Calculated properties

With HSE06 on r²SCAN geometries, we obtain for a Ga atom (neighbours O at 1.84, 1.87 and 1.87 Å; nearest metal Zn at 3.16 Å; 1.81 Å from the defect) with the most spin in its sphere at an O vacancy (charge +1; the missing O was bonded to 1 In, 1 Ga and 2 Zn; nearest metals Ga at 1.8 Å, In at 2.1 Å, Zn at 2.3 Å, Zn at 2.5 Å and In at 3.6 Å) in amorphous InGaZnO4 (cooled at 270 K/ps) (remark: a learned potential made the glass; this form is never the stable one in HSE06) an atomic s spin population ρs in the PAW sphere of 0.073 electrons, a spin-up minus spin-down p occupancy of the atom's PAW sphere of 0.079 electrons and an on-site d spin population (PAW sphere) of 0.013 electrons.